[PBEsol on HSE06 geometries] hexagonal La2O3, substitutional F on the O site next to an O vacancy, charge -1, spin 1, on the O site with 6 La at a mean 2.73 Å and the O site with 4 La at a mean 2.39 Å, about Cs symmetry, nucleus: La with 7 O at 2.36 to 2.78 Å, 5.37 Å from the atom with the most spin, mean of 2 alike: net spin on the atom (in its Voronoi cell) = 0.026 electrons